Q: What does r2SCAN meta-GGA give for NaBaVO4 in P3m1?
A: The density is 4.26 g/cm³, the ΔE vs. competing phases is 20 meV/atom and the cohesive energy is 5.55 eV per atom.

Task: estimate the r2SCAN meta-GGA result for CuTmO2 in P63/mmc.
Answer: density 7.56 g/cm³ and ΔE vs. competing phases 25 meV/atom

Q: What does DFT (PBE) give for a (100)-oriented Nb3B2 surface in P4/mbm?
A: The surface energy per unit area is 3.14 J/m2.

Q: What does VASP (PBEsol) give for a doped diamond (C) sample (dopant B, dopant density 10^19.05/cm³, growth temp. 1700 °C) (remark: in holes, at the solubility limit)?
A: The log10 of the doping limit in cm⁻³ is 20.32.

Q: What does r2SCAN meta-GGA give for Ti2BCl2 in R-3m?
A: The density is 3.51 g/cm³, the ΔE vs. competing phases is 23 meV/atom, the cohesive energy is 5.06 eV per atom and the electronic DOS g(EF) is 0.28 per eV per atom.

Task: estimate the r2SCAN+rVV10 result for RhTh in Pm-3m.
Answer: total magnetic moment per atom 0.00 μB/atom

Q: What does r2SCAN meta-GGA give for BaMo2As2 in P-3m1?
A: The V/N is 23.4 Å3/atom.

Task: estimate the DFT code (PBEsol) result for HfO2: monoclinic HfO2 with 4 O added, structure 783c5f.
Answer: relative energy (starting structure = 0) -0.64 eV